Simulation summary

Within PBEsol, Ca4Ag2Ga (space group R-3m) is found to have a density of states within about 0.2 eV of the Fermi level of 0.570 states/eV per atom, a shear modulus (Hill average) of 18.85 GPa, a Young's modulus (Hill average) of 47.64 GPa, an elastic constant C11 of 60.53 GPa, an elastic constant C12 of 25.04 GPa and an elastic constant C13 of 18.78 GPa.

Mg2SeCl2 (space group P-3m1) was studied in rev-vdW-DF2, where its bulk modulus equals 30 GPa.

A Si_Al center in Ti2AlN MAX phase (Si doping level: 25%) was studied in HSE06, where its density of states within about 0.4 eV of the Fermi level equals 0.327 states/eV per atom.

Within HSEsol, the (001) surface of CdHg2SeO6 (space group P-1) (13.9 Å film) is found to have an electron affinity of 5.7 eV.

A (100)-oriented surface of MgZnSe2 (space group Pmn2_1) (8.2 Å slab) was studied in vdW-DF-cx, where its calculated smallest direct gap equals 2.489 eV.

Within HSE06, a (001)-oriented surface of CrAg8 (space group I4/mmm) (8.1 Å slab) (remark: doubtful: it includes the strain energy of another functional's geometry) is found to have a surface energy of 0.9 J/m².

Within PBEsol, a neutral N interstitial in Pt3In (space group C2/m) (32-atom cell, Pt-rich) (remark: doubtful: it relaxed to a cell whose proportions differ from the given one's by over 8%) is found to have a formation energy of 2.8 eV.

CdZn3SnO6 (space group R3m) was studied in r2SCAN, where its lattice constant a equals 3.382 Å and its lattice constant c equals 41.85 Å.

Within r2SCAN+D3(BJ)+SOC, a neutral H_i center in Sc8As3Te3Se (space group R-3m) (relative to the pure elements, supercell of 30 atoms) (remark: doubtful: it includes the strain energy of another functional's geometry) is found to have a formation energy of -0.7 eV.

A neutral V_Ba center in KBaSb (space group P31m) (supercell of 27 atoms) was studied in DD-r2SCANH (remark: doubtful), where its net spin moment of the cell equals 2 μB.

Within PBEsol, the (110) surface of Sr3Au4Cu2 (space group C2/m) (8.3 Å film) is found to have a density of states within about 0.2 eV of the Fermi level of 0.376 states/eV per atom.

A Cd_Ca center in CaRhGe3 (space group I4mm) (1 in every 5 substituted) was studied in optB88-vdW, where its density of states within about 0.4 eV of the Fermi level equals 0.374 states/eV per atom.